Computed values

1. GaAlAsSb in No. 160: SevenNet-l3i5 (machine-learned potential) elastic constant C44 20.83 GPa, Poisson's ratio (Hill average) 0.311, Vickers hardness (empirical estimate) 3.334 GPa, longitudinal speed of sound in a polycrystal 4.239 km/s, transverse speed of sound in a polycrystal 2.219 km/s, elastic Debye temperature 245.8 K
2. MnHgS2 in No. 115: PET-OMat-S (machine-learned potential) (remark: not the ground state) elastic constant C44 22.25 GPa